[r²SCAN] Cs14Ag7Bi6AuCl42 (space group P-1), (2-11) surface: surface energy per unit area = 0.21 J m-2
[r²SCAN] HfTi2B6 (space group R-3m), (10-11) surface: surface energy per unit area = 3.69 J m-2
[r²SCAN] B2Mn5Si (space group I4/mcm, #140), (112) surface plane: surface energy per unit area = 2.24 J m-2
[r²SCAN] aluminum fluoride Al8F25 (space group P-42m, #111), (211) surface plane (remark: may be polar): surface energy per unit area = 0.94 J m-2
[r²SCAN] CaCr6O36Te13 (space group P3, #143), (0001) surface plane (remark: may be polar): surface energy per unit area = 0.44 J m-2
[r2SCAN+rVV10] LuNaP2S6 (space group R3, #146), (0001) surface plane: surface energy per unit area = 0.12 J m-2
[r²SCAN] cesium zinc sulfide Cs2Zn3S4 (space group Ibam, #72), (123) surface plane: surface energy per unit area = 0.32 J m-2
[r²SCAN] FeNi2Ir2 (space group R-3m), (01-12) surface: surface energy per unit area = 2.39 J m-2